When an interstitial sodium atom (Naᵢ) in rhombohedral dibismuth triselenide (space group R-3m, no. 166) is calculated with r2SCAN+rVV10, the shortest Na–Se bond length, q = +1 is 2.83 Å.